When chalcopyrite AgInS₂ is calculated with r²SCAN+rVV10, the density is 4.91 g/cm³, the energy above competing phases is -10 meV/atom and the cohesive energy is 3.55 eV/atom. Experimentally, it has a density of 5 g/cm³ (chalcopyrite, X-ray).

When CrPdAs (P-62m) is calculated with DFT (PBE), the net moment is 1.06 μB/atom.